Calculated properties

Calculations on one impact of a neutral 35 eV Ar atom on fluorinated monoclinic HfO2(-111), with 18.3 F per nm² (incident along the normal, aimed at a point 0.1 Å from the highest atom, which is F, on a line that passes 0.08 Å from F 1.8 Å above the top and 0.69 Å from Hf at the top, slab at 0 K, depths below the host's highest atom, negative above it) with r²SCAN molecular dynamics (remark: the total energy wasn't well conserved; one trajectory, not a mean) yield a projectile kinetic energy at 1 fs of 35.00 eV, a projectile kinetic energy at 6 fs of 34.85 eV, a projectile kinetic energy at 11 fs of 32.81 eV, a projectile kinetic energy at 16.6 fs of 19.60 eV, a projectile kinetic energy at 19.4 fs of 10.12 eV and a projectile kinetic energy at 42.1 fs of 0.22 eV. With r²SCAN molecular dynamics, we obtain for one impact of a neutral 5 eV H atom on adsorbate-free MgO(100) (incident along the normal, on a line that passes 1.09 Å from O at the top and 1.11 Å from Mg at the top, slab at 0 K, at the moment of the greatest force on the projectile) (remark: the total energy wasn't well conserved; one trajectory, not a mean) an E_kin of the projectile of 1.45 eV. Calculations on one impact of a neutral 50 eV Ar atom on Si(111), with one CH3 on each top Si atom (incident along the normal, on a line that passes 1.03 Å from H 2.3 Å above the top and 1.30 Å from H 2.3 Å above the top, slab at 0 K, depths below the host's highest atom, negative above it) with r²SCAN molecular dynamics (remark: one trajectory, not a mean) yield a projectile kinetic energy at 27.5 fs of 35.67 eV, a projectile kinetic energy at 32.2 fs of 32.35 eV, a projectile kinetic energy at 54.1 fs of 26.70 eV, a projectile kinetic energy at 62.1 fs of 10.76 eV, a projectile kinetic energy at 88.6 fs of 2.51 eV and a projectile kinetic energy at 187.4 fs of 1.47 eV. Calculations on one impact of a neutral 25 eV He atom on clean W(100) (0° off-normal, 0 K slab, initial line of flight 1.18 and 1.79 Å from two W atoms of the top layer, depth z positive into the slab from the outermost host atom) with r²SCAN molecular dynamics (remark: one trajectory, not a mean) yield a projectile kinetic energy at 12.5 fs of 14.93 eV, a projectile kinetic energy at 15.3 fs of 11.60 eV, a projectile kinetic energy at 30.4 fs of 3.37 eV, a projectile kinetic energy at 46.3 fs of 10.67 eV, a projectile kinetic energy at 87.4 fs of 2.96 eV and a projectile kinetic energy at 140.3 fs of 2.86 eV. Calculations on one impact of a neutral 35 eV Ar atom on clean Si0.5Ge0.5(100) with the p(2×2) buckled-dimer reconstruction (incident along the surface normal, impact point 0.1 Å from the centre of the widest gap among the topmost atoms, path 0.51 Å from Ge at 2.9 Å below the top and 1.52 Å from Ge at 4.3 Å below the top, substrate at 0 K, depths relative to the highest host atom, positive downward) with r²SCAN molecular dynamics (remark: one trajectory, not a mean) yield a projectile kinetic energy at 33.8 fs of 7.96 eV, a projectile kinetic energy at 35.4 fs of 6.44 eV, a projectile kinetic energy at 64.6 fs of 6.61 eV, a projectile kinetic energy at 102.1 fs of 7.39 eV, a projectile kinetic energy at 123.3 fs of 7.98 eV and a projectile kinetic energy at 154.6 fs of 8.07 eV. Calculations on one impact of a neutral 25 eV O atom on clean Cu(111) (normal incidence, aim line 0.71 Å off one topmost Cu and 1.90 Å off a second topmost Cu, 0 K, frame of greatest force on the projectile) with r²SCAN molecular dynamics (remark: the total energy wasn't well conserved; one trajectory, not a mean) yield an E_kin of the projectile of 11.82 eV. With r²SCAN molecular dynamics, we obtain for one impact of a neutral 50 eV Ar atom on bare TiN(100) (incident along the normal, on a line that passes 1.08 Å from N at the top and 1.12 Å from Ti 0.2 Å below the top, slab at 0 K, depths below the host's highest atom, negative above it) (remark: one trajectory, not a mean) a projectile kinetic energy at 31.8 fs of 8.36 eV, a projectile kinetic energy at 97.5 fs of 2.69 eV, a projectile kinetic energy at 138 fs of 6.63 eV, a projectile kinetic energy at 160.3 fs of 7.10 eV and a projectile kinetic energy at 194.3 fs of 7.14 eV. With r²SCAN molecular dynamics, we obtain for one impact of a neutral 25 eV Ar atom on HF-treated α-cristobalite SiO2(101), 4.9 single silanols and 2.5 added HF per nm² (impinging along the normal, aimed 0.1 Å from the highest Si, with the line 0.65 Å from an F atom 0.4 Å over the top and 0.10 Å from an Si atom 1.1 Å under the top, surface at 0 K, at maximum projectile force) (remark: the total energy wasn't well conserved; one trajectory, not a mean) an E_kin of the projectile of 12.82 eV. Calculations on one impact of a neutral 35 eV Ar atom on bare amorphous InGaZnO4 (incident along the normal, aimed at a point 0.1 Å from the middle of the widest gap between the top atoms, on a line that passes 1.13 Å from O 1.8 Å below the top and 1.83 Å from Zn 2.4 Å below the top, slab at 0 K, depths below the host's highest atom, negative above it) with r²SCAN molecular dynamics (remark: one trajectory, not a mean; a learned potential made the glass) yield a projectile kinetic energy at 1 fs of 35.02 eV, a projectile kinetic energy at 6 fs of 34.86 eV, a projectile kinetic energy at 11 fs of 33.58 eV, a projectile kinetic energy at 16.3 fs of 28.63 eV, a projectile kinetic energy at 22.1 fs of 22.61 eV and a projectile kinetic energy at 28.5 fs of 18.64 eV. With r²SCAN molecular dynamics, we obtain for one impact of a neutral 50 eV Ar atom on bare Ge(100), with buckled dimers (p(2×2)) (incident along the normal, on a line that passes 0.78 Å from Ge 3.0 Å below the top and 1.28 Å from Ge 4.4 Å below the top, slab at 0 K, depths below the host's highest atom, negative above it) (remark: one trajectory, not a mean) a projectile kinetic energy at 0.8 fs of 50.03 eV, a projectile kinetic energy at 5 fs of 50.01 eV, a projectile kinetic energy at 9.2 fs of 49.87 eV, a projectile kinetic energy at 13.4 fs of 49.29 eV, a projectile kinetic energy at 17.6 fs of 47.51 eV and a projectile kinetic energy at 22 fs of 43.06 eV. With r²SCAN molecular dynamics, we obtain for one impact of a neutral 50 eV Ar atom on clean Mo(110) (impact along the surface normal, target point offset 0.1 Å from the highest Mo, initial lateral distances 0.10 Å to top Mo and 1.47 Å to subsurface Mo (2.1 Å deep), substrate temperature 0 K, depths referenced to the highest host atom, positive inward) (remark: one trajectory, not a mean) a projectile kinetic energy at 0.8 fs of 50.03 eV, a projectile kinetic energy at 5 fs of 50.03 eV, a projectile kinetic energy at 9.2 fs of 49.92 eV, a projectile kinetic energy at 13.4 fs of 48.78 eV, a projectile kinetic energy at 17.8 fs of 35.55 eV and a projectile kinetic energy at 21.9 fs of 1.93 eV.